With r²SCAN+U, we obtain for LaFe₂SnO₆ (space group P1) a Sn 5s electron count per atom (filled states) of 0.7, a barycentre of the filled part of the Sn 5s band referenced to the valence band edge E_v of -7.60 eV, a Sn 5p electron count per atom (filled states) of 0.9, a barycentre of the filled part of the Sn 5p band referenced to the valence band edge E_v of -5.13 eV, an O 2p electron count per atom (filled states) of 5.0 and a barycentre of the filled part of the O 2p band referenced to the valence band edge E_v of -3.73 eV.
With r²SCAN+U, we obtain for NaMn₆(P₃O₁₀)(P₂O₇)₂ (space group P2₁/m) a Mn 3d electron count per atom (filled states) of 5.2, a barycentre of the filled part of the Mn 3d band referenced to the valence band edge E_v of -2.19 eV, a P 3p electron count per atom (filled states) of 1.1, a barycentre of the filled part of the P 3p band referenced to the valence band edge E_v of -6.70 eV, an O 2p electron count per atom (filled states) of 5.1 and a barycentre of the filled part of the O 2p band referenced to the valence band edge E_v of -4.40 eV.